Computed values

r²SCAN+rVV10 predicts that adsorbed O2 on a bare monoclinic HfO2 (-111) surface (coverage 0.76 per nm², intact) (remark: not checked against measurements) has a binding energy to the surface (negative if bound) of -0.30 eV.
PBEsol ΔSCF on r²SCAN+rVV10 geometries gives a surface Zn atom (bonded to 3 O, and to S of the adsorbate; 1.5 Å below the adsorbate-free surface's top heavy atom; one of 2 alike) beside reacted H2S (split into SH (on Zn) and H (on O)) on pristine surface of amorphous InGaZnO4 (coverage 0.86 per nm²) (remark: its lab check passed, but had no case like this; one small patch, and a learned potential made the glass; other products may be lower) a Zn 2p3/2 binding energy shift relative to the substrate peak of 0.31 eV.
PBE0-D3(BJ)//ωB97X-D3(BJ) gives the gas-phase dissociation FeCpMe(CO) → FeCpMe + CO (remark: not checked against measurements; a structure keeps a stray imaginary mode) a ΔE_diss(0 K) of 0.72 eV.
r²SCAN with HSE06 band edges gives an indium-for-lead substitution in ordered PbZr0.5Ti0.5O3 in #160 (on the 3a site with 9 O neighbours at a mean 2.77 Å) (remark: such peaks were too low in GaN; this method missed its lab check on levels) an emission maximum assuming radiative hole capture by a center of charge -1 of 0.97 eV.
scalar-relativistic r²SCAN gives the beryllium–sulfur neutral-atom pair in isolation (lowest electronic state found) a highest occupied orbital eigenvalue εH at 1.3 Å of -7.00 eV, a highest occupied orbital eigenvalue εH at 1.4 Å of -6.75 eV and a highest occupied orbital eigenvalue εH at 1.5 Å of -6.47 eV.
r²SCAN-D4/SMD//B3LYP-D4 gives aqueous Si-N bond scission in Si(NHSiH3)(NH2)2-NH2 (a cluster representing silicon nitride) by HF in the presence of H3O⁺ (3 further explicit waters, etchant at 1 mol/L, its parts already together, an alternative to the lowest path found, associative path) (remark: this method missed its lab check; ωB97M-V's Si-N barriers are far below those from measured etch rates) a free energy of activation ΔG_act (25 °C, max. rise from reactants or any prior minimum) of 33.4 kJ/mol.
transition-state theory with Eckart tunneling on PBE0-D3(BJ)//ωB97X-D3(BJ) predicts that the gas-phase protolysis Si(CH3)3(N(CH3)2) + CH3OH → Si(CH3)3(OCH3) + HN(CH3)2 (remark: the same calculation in ωB97M-V missed its lab check on rates) has a log10 rate constant (cm3 molecule-1 s-1, 100 °C, high-P limit) of -25.1, a log10 rate constant (cm3 molecule-1 s-1, 200 °C, high-P limit) of -22.9, a log10 rate constant (cm3 molecule-1 s-1, 300 °C, high-P limit) of -21.5 and a log10 rate constant (cm3 molecule-1 s-1, 400 °C, high-P limit) of -20.5.
a mean-field microkinetic model on rev-vdW-DF2 (worse than guessing on published processes) predicts that thermal ALD of Ir on Ir(111) from IrCp(CO)2, then CH3CH2I, then H2 (doses: 10 Pa for 2 s then 100 Pa for 10 s then 100 Pa for 10 s, with 5 s purges) (remark: this model missed its lab check; the precursor already loosens a ligand as it lands; the model has no sink for the precursor's carbon, so any that stays limits growth; no growth of Ir, with solid C favoured; that may be false, as this functional puts deposition too far uphill) has a net Ir growth per cycle at 200 °C of 0.00 atoms/nm² and a net Ir growth per cycle at 300 °C of 0.00 atoms/nm².
rev-vdW-DF2 gives SiCl2SiCl3 adsorbed on Si-terminated TiSi2(111) (Strukturbericht C54) (remark: this method missed its lab check) a formation energy relative to HCl(g), SiH4(g) and H2(g) of -5.17 eV.
PBE0-D3(BJ)//ωB97X-D3(BJ) gives the gas-phase dissociative electron attachment e⁻ + RuMeF → RuF + CH3⁻ (remark: not checked against measurements) a thermochemical threshold at 0 K of 2.60 eV.
rev-vdW-DF2 gives solid Ru(C5H7O3)3 (C5H7O3 has SMILES COC(=O)C=C(C)[O-]) (molecular crystal, space group P-1, 2 formula units per primitive cell, hypothetical packing copied from the Al analogue) a D_calc of 1.644 g/cm³.
RPBE//r²SCAN+rVV10 gives the reaction HBr(g) → Br(surface) + 1/2 H2(g) on initially bare Si0.5Ge0.5(100), with buckled dimers (p(2×2)), after adsorbing 13.1 Br per nm² (1.23 nm² cell) (remark: r2SCAN+rVV10 missed its lab check on metals; a rebuilt layer, which a real surface needn't reach; one random arrangement of the alloy) a coverage-averaged reaction energy, 0 → this coverage of -0.64 eV.
r²SCAN on r²SCAN+rVV10 geometries gives a slab model of the orthorhombic Pca21 Hf0.5Zr0.5O2 (010) surface (free-standing, 4 cation layers) (polar axis c, Hf and Zr in alternate planes, in-plane lattice relaxed, with areas as cut, bare) (remark: not checked against measurements) a surface energy γ (mean of both faces) of 1.91 J/m2, a ΔE vs. bulk monoclinic (P21/c) of 846.0 meV per cation, a parent bulk phase energy with the monoclinic (P21/c) bulk set to zero of 54.6 meV per cation and a magnitude of the vacuum-level offset between the two faces of 0.00 eV.
r²SCAN+rVV10 with HSE06 band edges predicts that an iridium-for-molybdenum substitution in molybdenite (MoS2) in #194 has a maximum stable charge state, q_max of 1 e and a minimum stable charge state of -1 e.
DFT-HSE06 gives La_Hf in the TiN(001)–m-HfO2(010)–TiN(001) capacitor stack (2.8 Å from the electrode's outer plane at interface 1, at a site bonded to 7 O, 9.4×10¹³ per cm²) (remark: one site in one model; a hybrid's energy for a metal is a doubtful reference; not checked against measurements) a ΔE_form (Fermi level of the electrode, dhcp La and hcp Hf reference phases) of -0.22 eV.
HSE06 on r²SCAN geometries predicts that an O atom (bonded to 1 In, 1 Ga and 1 Zn; 3.19 Å from the defect) at an O vacancy (charge +2; the missing O was bonded to 2 In, 1 Ga and 1 Zn; nearest metals In at 2.2 Å, Ga at 2.3 Å, In at 2.3 Å, Zn at 2.9 Å and Zn at 3.4 Å) in amorphous multicomponent oxide with In, Ga and Zn cations in a mole ratio of 2:1:3 (remark: such values missed their lab check; a learned potential made the glass; includes a lasting rearrangement of the glass) has a ¹⁷O quadrupolar coupling constant C_Q of 3.85 MHz.